{"formula": "H diffusion along the Σ19 (116)[1-10] symmetric tilt grain boundary in bcc Mo", "xc": "GGA-PBEsol", "remark": "the same calculation in r2SCAN missed its lab check", "energy of the segregated solute minus that at its most stable site in bulk Mo [eV]": -0.98}